DFT results

insizwaite (PtBi₂), (001)-oriented surface, 6.8 Å thick layer / DFT (PBE) / E_surf 0.51 J m-2
SrMgF₄ (#36) / DFT (PBE) / calculated bandgap 6.69 eV
WCrSi₄ (#12), Mn atom occupying a Cr lattice site, 1/6 substitution / DFT (PBEsol) / ΔE_sub 0.21 eV
Al₅P₄As(100) slab (#44), 7.8 Å thick layer / HSE06@PBE / electron affinity χ 3.99 eV